{"formula": "AlLiCl4", "sg": "#7", "xc": "r2SCAN+rVV10", "magnetization M [μB per atom]": 0.00}